First-principles data

Within HSE06 on r2SCAN geometries, a Zn atom (bonded to 4 O; to 5 O without the defect; 3.42 Å from the defect) at interstitial H (charge -1; as a hydroxyl; nearest metals Zn at 2.3 Å, Zn at 2.5 Å, Zn at 2.8 Å, Zn at 3.0 Å and Zn at 3.4 Å) in a-Ga-Zn-O (cation ratio Ga:Zn = 1:5) (remark: such values missed their lab check; a learned potential made the glass; metals trap two of the electrons, and in HSE06 such forms are almost never as stable as charge +1; includes a lasting rearrangement of the glass) is found to have a C_Q(⁶⁷Zn) of -20.8 MHz. Within HSE06 + transition-state theory with r2SCAN prefactors, H_O (one H on an O site) in amorphous In-Sn-Zn oxide with In:Sn:Zn = 4:1:1 (average over sites) (remark: a learned potential made the glass; not checked against measurements; in r2SCAN it would probably ionise first at some sites) is found to have a common logarithm of the jump frequency in s⁻¹ for the lowest-barrier H migration step among metal cations, charge state +1, at 100 °C of -6.9, a common logarithm of the jump frequency in s⁻¹ for the lowest-barrier H migration step among metal cations, charge state +1, at 250 °C of -1.1 and a common logarithm of the jump frequency in s⁻¹ for the lowest-barrier H migration step among metal cations, charge state +1, at 400 °C of 2.0. Platinum at the aluminum position (PtAl) in corundum (aluminum(III) oxide) (off-centre Pt configuration, q = -3, n_def = 1 × 10^20 cm^-3, phonon–electron scattering omitted) was studied in r2SCAN + T-matrix and Boltzmann transport (remark: this method missed its lab check on dopants that give free carriers; the defect's scattering is probably a little low; may not be converged in the phonon mesh), where its κ_lat perpendicular to c at 300 K equals 19.7 W/mK and its κL ∥ c at 300 K equals 20.5 W/mK. the sublimation Er2(OtBu)2(C5H5)4(s) → Er2(OtBu)2(C5H5)4(g) (molecular crystal, space group P21/c, 2 formula units per primitive cell) was studied in rev-vdW-DF2 (remark: this method missed its lab check on differences between like compounds; this functional's sublimation energies depend on the pseudopotentials), where its sublimation energy excluding zero-point and thermal contributions equals 173.9 kJ mol⁻¹, its enthalpy change on sublimation at 298 K equals 169.9 kJ mol⁻¹, its intermolecular cohesive energy (molecules fixed in their crystal conformation) equals 177.6 kJ mol⁻¹ and its energy change upon gas-phase geometry optimization of a molecule extracted from the crystal equals -3.6 kJ mol⁻¹. The band of the Si-O stretch of O bonded to Hf and Si (one mode per cell) at the reacting site after the step O-H* + HfCp(NMe2)3 → O-Hf(NMe2)3* + CpH on Q³ α-cristobalite SiO2(101) surface (4.9 SiOH nm⁻²) (lateral cell size 1.6 nm²) was studied in r2SCAN+rVV10 (remark: such values missed their lab check in r2SCAN+rVV10; the product may have lower forms), where its harmonic normal-mode frequency equals 1074 cm^-1 and its harmonic wavenumber ν̃ of the deuterated analogue (D instead of H) equals 1066 cm^-1. Within PBEsol on HSE06 geometries, La on Hf's site next to Nb on Hf's site in monoclinic HfO2 (space group P21/c) (charge +1, spin 1/2, about C1 symmetry, nucleus: Hf with 7 O at 2.02 to 2.22 Å, 2.22 Å from the atom with the most spin) (remark: the isotropic part lacks core polarization) is found to have an isotropic component of the ¹⁷⁷Hf hyperfine tensor of -7.08 MHz and an axial part (A∥ − A_iso)/2 of the ¹⁷⁷Hf hyperfine tensor of -0.28 MHz. Within rev-vdW-DF2 on r2SCAN+rVV10 geometries, the reaction Ti-O + H2S → Ti-SH + H-O of one molecule with one Ti-O bond in TiO2 in non-crystalline form (site-averaged over 3 representative bonds) (remark: the same calculation in r2SCAN+rVV10 missed its lab check on reaction energies; a learned potential made the glass; the search is unsure in glasses with a metal; many such bonds gave no path; at some sites the attacked bond doesn't fully break; at some sites it includes a lasting rearrangement of the glass) is found to have a ΔEr with respect to the isolated gas molecule and the empty glass host (exothermic if < 0) of 2.14 eV. Zn(C2H5)2 adsorbed on Mo(110) with an Cl precoverage of 8.0 nm⁻² (simulation cell of 1.12 nm² in the surface plane) was studied in optB88-vdW//rev-vdW-DF2 (remark: a rough estimate, and no saddle), where its energy barrier for the molecule to penetrate the adlayer, relative to the gas phase equals 0.16 eV. Within DFT (r2SCAN), Ni on Hf's site in HfSiO4 (space group I41/amd) (in its lowest form at each charge) (remark: the supercell may bias an open shell's anisotropy; not checked against measurements) is found to have a lowest eigenvalue of the elastic dipole tensor in charge state 0 (positive for lattice expansion) of -5.0 eV, a second-largest principal component of the elastic dipole tensor for charge state 0 (positive if the defect expands the lattice) of 3.3 eV and a P1 in the 0 charge state (elastic dipole principal values ordered P1 ≥ P2 ≥ P3, positive for dilatation of the crystal) of 10.8 eV. A gallium–yttrium defect pair (GaHf–YZr) in ordered Hf0.5Zr0.5O2 (space group No. 7) (ordered phase of the alloy, minimum-energy defect configuration at each q) was studied in hybrid DFT (HSE06) (remark: the pair may not be bound; not checked against measurements), where its ΔEf (q = -2, EF = E_VBM) at a hydrostatic volume change ΔV/V0 = -1.5% equals 137 meV, its ΔEf (q = -2, EF = E_VBM) at a hydrostatic volume change ΔV/V0 = +1.5% equals -137 meV, its E_form(ε_biax = -2%) − E_form(ε_biax = 0), (001) plane, q = -2, EF = EV equals 122 meV, its E_form(ε_biax = +2%) − E_form(ε_biax = 0), (001) plane, q = -2, EF = EV equals -253 meV, its ΔEf (q = -2, EF = E_VBM) at -1% strain under uniaxial stress along [100] equals 0 meV and its ΔEf (q = -2, EF = E_VBM) at +1% strain under uniaxial stress along [100] equals -13 meV. Within hybrid DFT (HSE06), bismuth at the yttrium position (BiY) in cubic yttrium sesquioxide (yttrium site having 6 oxygen neighbours, mean distance 2.28 Å, excess of spin-up over spin-down worth 1 μB at charge -3 and 0 μB at charge -4) (remark: one charge is never the lowest (negative U); it has rearranged away from the named sites; the same atoms are lower as another defect; such energies were too low in their lab check) is found to have an E_opt (vertical), electron photoionization to the conduction band from charge -4 of 1.48 eV. Within ωB97M-V/C-PCM//B3LYP-D4, the aqueous scission of the germanium–silicon bond in Ge(SiH3)2(OH)-SiH3 (a molecular model for SiGe) by HF in the presence of H3O⁺ (3 further explicit waters, etchant at 1 mol/L, its parts already together, an alternative to the lowest path found, dissociative path) (remark: this method missed its lab check; rough, as a constrained structure stands in for a saddle; ωB97M-V's barriers for Ge and SiGe are far above those from measured etch rates) is found to have an effective activation Gibbs energy at 25 °C (maximum rise above the lowest preceding minimum, reactants included) of 176.8 kJ mol⁻¹. A carbon–hydrogen defect pair (C_Si–H_i) in 3C-carborundum (3C polytype, charge +1, C3v symmetry, local vibrational mode: the 2nd highest of 4, 2-fold degenerate) was studied in RPBE at r2SCAN's lattice (remark: may lie within the host's longitudinal optical band), where its vibrational wavenumber in the harmonic approximation using a cell with 90 sites and a single k point equals 1001 cm^-1. GaSb (F-43m) with O on 6.25% of the Sb sites (1.1×10²¹ cm⁻³) (periodic array of neutral dopants, at the undoped r2SCAN+rVV10 lattice, site symmetry 3m, no spin-orbit coupling) was studied in HSE06 on r2SCAN geometries (remark: not checked against measurements; another form is close in energy, and other methods may prefer it; its carriers are neither clearly free nor bound; the conduction band edge is ill-defined), where its doping-induced energy shift of the bottom level of the split CB edge manifold equals -1.151 eV, its spectral weight of the lowest level formed by splitting of the conduction band edge Ec equals 50 %, its shift of the second-lowest split CBM level upon doping equals 0.672 eV, its spectral weight carried by the second-lowest level arising from the conduction-band-edge splitting equals 25 %, its dopant-induced energy shift of the third-lowest level arising from conduction-band-edge splitting equals 1.157 eV and its spectral weight of the third-lowest component of the split conduction band edge equals 15 %. Platinum in an interstitial position (Pt_i) in diarsenic triselenide (space group No. 12) (at the chemical-potential limit giving the lowest formation energy, Δμ(Pt) = -1.27 eV (elemental reference)) was studied in r2SCAN+rVV10 with HSE06 band edges (remark: a lower state may be missing; not checked against measurements), where its E_form at the VBM (q = -2) equals 3.01 eV and its ΔHf (EF = E_VBM + Eg/2) equals 1.85 eV. the NO-on-Se defect in unsupported monolayer InSe was studied in hybrid DFT (HSE06) (remark: a lower bound, as the guest's own compounds aren't counted; not checked against measurements), where its E_f (q = 0), In-rich, μ_N from N2 gas and μ_O from O2 gas equals 0.42 eV and its E_f (q = 0), Se-rich, μ_N from N2 gas and μ_O from O2 gas equals 1.71 eV.